Simulation summary

r²SCAN+rVV10 gives tetrakis(tert-butoxo)hafnium adsorbed on a full inhibitor layer of butylphosphonic acid (bound by BuPO3H2 → PC4H10O3* + ½ H2; 5.4 per nm²), less one molecule per cell, on clean tungsten (110) surface (1.48 nm² cell) (remark: the reference layer relaxed to a lower form) a nearest-neighbor distance from the molecule's Hf to inhibitor H of 3.32 angstrom, a Hf height of the precursor above the pristine layer's top heavy atom of 3.0 angstrom and a net Bader charge on the adsorbed molecule of 0.02 e.